{"formula": "MoSi2", "sg": "I4/mmm", "case": "cleavage through a sheet of V on Mo sites in the (001) plane, C11b structure, 2.44 V per nm² or 1 per 4 primitive cells of the plane, neutral cell, cut between atomic planes 1.33 Å apart, with Si outermost on both sides", "xc": "RPBE on rescaled r2SCAN geometries", "remark": "not checked against measurements", "W_sep(with V) − W_sep(pure) per V atom for rigid cleavage [eV]": -0.09, "critical stress σc for rigid cleavage, estimated at the r²SCAN peak-stress opening [GPa]": 31.4, "relative shift of the maximum traction from the pure-crystal value, estimated at the opening of maximum traction in r2SCAN [%]": -2.5}